PBE predicts that Pb2PaO4Cl in P4/mmm has a ρ_calc of 8.74 g/cm3, an energy above the lowest-energy combination of other phases of -47 meV per atom and a cohesive energy E_c of 5.62 eV per atom.
r2SCAN+rVV10 gives RbCd2Zn2Sb3 in P4mm a ρ_calc of 5.85 g/cm3, an energy above the lowest-energy combination of other phases of 24 meV per atom, a cohesive energy E_c of 2.12 eV per atom and a DOS(E_F) of 0.15 per eV per atom.
r2SCAN predicts that anatase-type TaON has a ρ_calc of 8.91 g/cm3.
r2SCAN+rVV10 gives Rb2SrSnTe4 (rubidium strontium tin telluride) in I-42m, tetragonal a ρ_calc of 4.82 g/cm3, an energy above the lowest-energy combination of other phases of 29 meV per atom and a cohesive energy E_c of 3.25 eV per atom.
r2SCAN gives LaRu3Ge2 (lanthanum ruthenium germanide) in P6/mmm, hexagonal a ρ_calc of 9.27 g/cm3, an energy above the lowest-energy combination of other phases of 154 meV per atom, a cohesive energy E_c of 5.56 eV per atom and a DOS(E_F) of 0.62 per eV per atom.
PBE gives Ba2AsBr in R-3m, rhombohedral a ρ_calc of 4.52 g/cm3, an energy above the lowest-energy combination of other phases of -56 meV per atom and a cohesive energy E_c of 3.67 eV per atom.
PBE gives Rb2PdP2 (rubidium palladium phosphide) in Cmcm, orthorhombic a ρ_calc of 3.77 g/cm3, an energy above the lowest-energy combination of other phases of -122 meV per atom and a cohesive energy E_c of 2.97 eV per atom.
r2SCAN+D4 gives PH4F in R3m, rhombohedral a ρ_calc of 1.33 g/cm3.
r2SCAN gives KAgF4 (potassium silver fluoride) in I4/mcm, tetragonal a ρ_calc of 3.76 g/cm3, an energy above the lowest-energy combination of other phases of -82 meV per atom and a cohesive energy E_c of 3.13 eV per atom. Measurements on it find a density of 3.81 g/cm³ (KBrF4 type, powder, X-ray density).
r2SCAN+D4 predicts that CH3NCl5 in P-3m1, trigonal has a ρ_calc of 1.62 g/cm3 and an energy above the lowest-energy combination of other phases of 156 meV per atom.
r2SCAN+rVV10 predicts that Cu7O8 (copper oxide) in P-1, triclinic has a ρ_calc of 5.98 g/cm3, a cohesive energy E_c of 4.17 eV per atom and a DOS(E_F) of 0.165 per eV per atom.
r2SCAN predicts that Mg4CoNi3Si4 (magnesium cobalt nickel silicide) in Pm, monoclinic has a ρ_calc of 4.64 g/cm3, an energy above the lowest-energy combination of other phases of 29 meV per atom, a cohesive energy E_c of 4.07 eV per atom and a DOS(E_F) of 0.31 per eV per atom.
r2SCAN+rVV10 gives Na6PdI6Br2 in Fm-3m a ρ_calc of 4.08 g/cm3, an energy above the lowest-energy combination of other phases of 58 meV per atom and a cohesive energy E_c of 2.79 eV per atom.
PBE predicts that BaLaTe2 (barium lanthanum telluride) in P63/mmc, hexagonal has a ρ_calc of 5.77 g/cm3, an energy above the lowest-energy combination of other phases of 49 meV per atom, a cohesive energy E_c of 4.39 eV per atom and a DOS(E_F) of 0.60 per eV per atom.
r2SCAN predicts that ErCuAs2 (erbium copper arsenide) in P4/nmm, tetragonal has a ρ_calc of 8.67 g/cm3, an energy above the lowest-energy combination of other phases of -19 meV per atom and a DOS(E_F) of 0.19 per eV per atom.
r2SCAN gives SrSi2 in P6/mmm a ρ_calc of 3.50 g/cm3, a cohesive energy E_c of 4.07 eV per atom and a DOS(E_F) of 0.58 per eV per atom. When SrSi2 (phase not stated) is measured, the density is 3.35 g/cm³ (cubic).
r2SCAN+U gives Ni2ScRuO6 in R3 a ρ_calc of 5.67 g/cm3 and an energy above the lowest-energy combination of other phases of 20 meV per atom.
r2SCAN gives PaNbN2 in Pnma a ρ_calc of 11.27 g/cm3, an energy above the lowest-energy combination of other phases of -11 meV per atom, a cohesive energy E_c of 7.22 eV per atom and a DOS(E_F) of 0.38 per eV per atom.
r2SCAN predicts that Ni3S2 (nickel sulfide) in Cmcm, orthorhombic has a ρ_calc of 6.57 g/cm3, an energy above the lowest-energy combination of other phases of 137 meV per atom, a cohesive energy E_c of 4.27 eV per atom and a DOS(E_F) of 0.50 per eV per atom. In the lab, Ni3S2 (R32) shows a cohesive energy of 4.3 eV per atom. In the lab, Ni3S2 (heazlewoodite, R32) shows a density of 5.87 g/cm³ (calculated from X-ray cell).
r2SCAN gives Zr2Ir6C (zirconium iridium carbide) in Fm-3m, cubic (non-spin-polarized) a ρ_calc of 17.10 g/cm3, a cohesive energy E_c of 7.52 eV per atom and a DOS(E_F) of 0.43 per eV per atom.
r2SCAN gives KVS2 (potassium vanadium sulfide) in Pna21, orthorhombic a ρ_calc of 2.44 g/cm3, an energy above the lowest-energy combination of other phases of 115 meV per atom, a cohesive energy E_c of 4.12 eV per atom and a DOS(E_F) of 0.11 per eV per atom.
r2SCAN gives Bi2O2S in Pnnm, orthorhombic a ρ_calc of 8.87 g/cm3, an energy above the lowest-energy combination of other phases of -29 meV per atom and a cohesive energy E_c of 3.68 eV per atom.
r2SCAN+U gives KCo2O4 (potassium cobalt oxide) in I-4, tetragonal a ρ_calc of 3.08 g/cm3.
PBE predicts that NbVB8 (niobium vanadium boride) in Pmmm, orthorhombic has a ρ_calc of 4.48 g/cm3, an energy above the lowest-energy combination of other phases of 262 meV per atom, a cohesive energy E_c of 6.42 eV per atom and a DOS(E_F) of 0.33 per eV per atom.